Simulation summary

Ge2TeSe in P4/mmm, +0.5% uniaxial strain along [110]
functional: r2SCAN+rVV10
lattice constant a: 4.097 Å
lattice constant c: 5.782 Å
density: 6.019 g/cm³
mean distance to the nearest neighbour: 2.890 Å
shortest distance from Te to its first shell of neighbours: 2.890 Å
longest distance from Te to its first shell of neighbours: 2.905 Å

SrTa2O6 in P4/mmm, under biaxial strain of +2% in the (001) plane
functional: PBEsol
median energy of the optical transitions: 5.983 eV
energy relative to the unstrained cell: 14.43 meV/atom
mean in-plane stress, positive in tension: 8.451 GPa

ZrNb3FeN5 in Imm2
functional: TM
magnetic moment: 0.24 μB/atom

GeSb4S7 in P-3m1, under biaxial strain of +1.5% in the (0001) plane
functional: rev-vdW-DF2
remark: doubtful: the gap is so narrow that the bands may be inverted
hole mass (harmonic mean over directions): 0.330 m_e

ScNbO4 in Cmmm
functional: LDA
lowest optical phonon at the zone centre (negative if imaginary): -45.42 cm⁻¹

Fe5Zn in Cmmm
functional: HISS
remark: doubtful: it relaxed to a cell whose proportions differ from the given one's by over 8%
volume: 13.3 Å³/atom

Ca2SiTe4 in P2_1/m
functional: MACE-MPA-0+D3(BJ) (machine-learned potential)
formation energy: -0.90 eV/atom

YLuFe2In4 in Amm2
functional: MACE-MPA-0 (machine-learned potential)
lowest optical phonon at the zone centre (negative if imaginary): 57.20 cm⁻¹